DFT results

- ordered Sn0.5Ge0.5Se2 in C2: MACE-MPA-0 (machine-learned potential) energy of mixing ΔE_mix (reference states: GeSe2 and SnSe2, both in space group I-42d) -1.529 meV atom⁻¹